DFT results

## MoWN4 in Pmm2
hybrid DFT (HSE06) results
energy of mixing from MoN2 and WN2 in the P-6m2 structure: -2.322 meV/atom